DFT results

Compound & Symmetry & Functional & Remark & Formation enthalpy [eV atom⁻¹] \\
\hline
CuLaSrTe$_{3}$ & No. 11 & WC & doubtful: it includes the strain energy of another functional's geometry & -1.23 \\
STeZn$_{2}$ & No. 122 & SG4 & - & -0.52 \\